Simulation summary

single Ru adatom on the Cu(100) surface whose outermost layer is one-quarter Ge; GGA-PBEsol (remark: the same calculation in r2SCAN+rVV10 missed its lab check on metal adatoms; the adatom is metastable, as it's lower once it enters or rearranges the surface; functionals disagree on its spin; the added element's arrangement is assumed); E_ads (vs. isolated atom, negative = bound) -4.693 eV
isolated Pt atom on Ru(0001) precovered with 1 ML of fcc-site H; rev-vdW-DF2 (remark: the same calculation in r2SCAN+rVV10 missed its lab check on metal adatoms; the adatom is metastable, as it's lower once it enters or rearranges the surface); E_ads (vs. isolated atom, negative = bound) -4.213 eV
a single Cu adatom on Co(0001) with a quarter monolayer of C; r2SCAN+rVV10 (remark: this method missed its lab check on metal adatoms; the added element's arrangement is assumed); E_ads (vs. isolated atom, negative = bound) -4.140 eV
a single Ti adatom on Mo(100); r2SCAN+rVV10 (remark: this method missed its lab check on metal adatoms; the slab's magnetism may be an artefact); E_ads (vs. isolated atom, negative = bound) -5.264 eV
single Pd atom adsorbed on W(110); RPBE (remark: the same calculation in r2SCAN+rVV10 missed its lab check on metal adatoms); E_ads (vs. isolated atom, negative = bound) -4.019 eV
single Ru atom adsorbed on the Ta(110) surface at a biaxial tensile strain of 1.5%; GGA-PBEsol (remark: the same calculation in r2SCAN+rVV10 missed its lab check on metal adatoms); E_ads (vs. isolated atom, negative = bound) -7.791 eV